First-principles data

Y3SnTe2 [Immm], I substituting for Te, 25% I | mBEEF | electronic DOS in a window of about ±0.4 eV centered on the Fermi energy 0.428 states/eV per atom